compound & case & functional & remark & E(+2/+1) − E$_{v}$, orthorhombic HfO$_{2}$ [eV] & adiabatic (+2/+1) trap level below the orthorhombic HfO$_{2}$ conduction band [eV] & (+2/+1) charge transition level above the VBM of amorphous Al$_{2}$O$_{3}$ [eV] & thermodynamic transition level (+2/+1), energy below the conduction band minimum of amorphous Al$_{2}$O$_{3}$ [eV] & E(+1/0) − E$_{v}$, orthorhombic HfO$_{2}$ [eV] & adiabatic (+1/0) trap level below the orthorhombic HfO$_{2}$ conduction band [eV] \\
\hline
vacant O site near the interface of orthorhombic-phase HfO$_{2}$(100) on amorphous Al$_{2}$O$_{3}$ & o-HfO$_{2}$, d = 4.6 Å from interface 2, 3 Hf neighbours & DFT-HSE06 & one site in one model; this method missed its lab check & 3.62 & 2.41 & 3.07 & 2.37 & 4.11 & 1.92 \\